{"formula": "LiGe₃AsTe₅", "sg": "R3m", "xc": "the study of doping limits (r²SCAN+rVV10, against HSE06's band edges)", "n-type doping limit (E_CBM − E_F) [eV]": 1.07, "E_F − E_V at the p-type doping limit [eV]": 0.22}
{"formula": "Hg₃MgS₄", "sg": "P4̄3m", "xc": "the study of doping limits (r²SCAN, against HSE06's band edges)", "n-type doping limit (E_CBM − E_F) [eV]": -0.54}
{"formula": "stannite GaZn₂CuSe₄", "sg": "I4̄2m", "xc": "the study of doping limits (r²SCAN+rVV10, against HSE06's band edges)", "n-type doping limit (E_CBM − E_F) [eV]": 0.65, "E_F − E_V at the p-type doping limit [eV]": 0.23}
{"formula": "Y2CSe", "sg": "R-3m", "xc": "the study of doping limits (r²SCAN+rVV10, against HSE06's band edges)", "n-type doping limit (E_CBM − E_F) [eV]": -1.57, "E_F − E_V at the p-type doping limit [eV]": 0.28, "higher of the two doping limits, each measured into the gap from its band edge [eV]": 0.28}
{"formula": "BaSb₂B₂O₇", "sg": "R32", "xc": "the study of doping limits (r²SCAN, against HSE06's band edges)", "n-type doping limit (E_CBM − E_F) [eV]": 0.04, "E_F − E_V at the p-type doping limit [eV]": 1.71}
{"formula": "Sn(SCN)F", "sg": "Pnma", "xc": "the study of doping limits (r²SCAN+rVV10, against HSE06's band edges)", "n-type doping limit (E_CBM − E_F) [eV]": 1.99}
{"formula": "Zn5Se4S", "sg": "R3m", "xc": "the study of doping limits (r²SCAN+rVV10, against HSE06's band edges)", "n-type doping limit (E_CBM − E_F) [eV]": 0.01, "E_F − E_V at the p-type doping limit [eV]": -0.53}
{"formula": "Co2Si-type Sr₂Ge", "xc": "the study of doping limits (r²SCAN, against HSE06's band edges)", "n-type doping limit (E_CBM − E_F) [eV]": -0.61, "E_F − E_V at the p-type doping limit [eV]": -0.29, "higher of the two doping limits, each measured into the gap from its band edge [eV]": -0.29}